{"compound": "AgAuF3", "space_group": "#59", "method": "r2SCAN shifted to the HSE06 gap", "onset of direct absorption at 10 per μm [eV]": 2.08, "efficiency of an ideal solar cell 0.5 μm thick by direct absorption [%]": 18.9}
{"compound": "RbNiCoCl6", "space_group": "#149", "method": "r2SCAN+U+rVV10 shifted to the HSE06 gap", "onset of direct absorption at 1 per μm [eV]": 3.33, "computed onset above band gap [eV]": 0.08, "onset of direct absorption at 10 per μm [eV]": 3.57, "direct absorption at 589 nm [per μm]": 0.00, "efficiency of an ideal solar cell 0.5 μm thick by direct absorption [%]": 2.0}
{"compound": "V12WSi3", "space_group": "#47", "method": "r2SCAN", "mean Bader charge (V) [e]": 0.50, "mean Bader charge (W) [e]": -1.67, "mean Bader charge (Si) [e]": -1.46}
{"compound": "MgZrCu", "space_group": "#189", "method": "r2SCAN", "plasma frequency [eV]": 2.49, "rms Fermi velocity [×10⁵ m/s]": 2.23, "resistivity times mean free path [×10⁻¹⁶ Ω m²]": 21.5, "lowest plasma frequency [eV]": 2.02, "highest plasma frequency [eV]": 3.22, "resistivity times mean free path along best axis [×10⁻¹⁶ Ω m²]": 14.4}
{"compound": "Sr2Sn", "space_group": "Pnma", "method": "r2SCAN", "electron density of states mass [m_e]": 0.33, "effective density of conduction states at 300 K [per cm³]": 4.7e+18, "distance to the next conduction band [eV]": 0.52, "hole mass [m_e]": 0.50, "hole density of states mass [m_e]": 0.91, "effective density of valence states at 300 K [per cm³]": 2.2e+19}
{"compound": "C15H19N", "space_group": "#2", "method": "r2SCAN+rVV10", "mean electron mass [electron masses]": 8.20}
{"compound": "MgAlO(PO4)", "space_group": "#14", "method": "r2SCAN", "quadrupole coupling size (Al) [MHz]": 5.67, "highest NQR line (Al) [MHz]": 1.67, "field gradient Vzz (P) [×10²¹ V/m²]": 1.61, "field gradient's asymmetry (P)": 0.03}
{"compound": "Tl2CoCr2Se6", "space_group": "#12", "method": "r2SCAN", "site moments (Co) [μB]": 0.09, "site moments (Cr) [μB]": 2.86}
{"compound": "Cs3LuAs2", "space_group": "#72", "method": "r2SCAN+rVV10", "mean Bader basin volume (Cs) [Å³]": 41.6, "mean Bader basin volume (Lu) [Å³]": 17.9, "mean Bader basin volume (As) [Å³]": 49.5}
{"compound": "Ca2Ni3IrAs4", "space_group": "#115", "method": "r2SCAN", "bulk modulus [GPa]": 117}
{"compound": "AgAu4Zn3", "space_group": "P4/mmm", "method": "r2SCAN", "unscreened plasma energy of free electrons [eV]": 8.56, "least unscreened plasma energy over polarisations [eV]": 8.20, "plasmonic quality −ε1/ε2 at 633 nm": 1.9, "sunlight absorbed by an opaque piece [%]": 17, "daylight through a 10 nm film [%]": 37, "width of hyperbolic range [eV]": 0.00}
{"compound": "C13H17NO", "space_group": "P21", "method": "r2SCAN+rVV10", "distance to the next valence band [eV]": 0.00}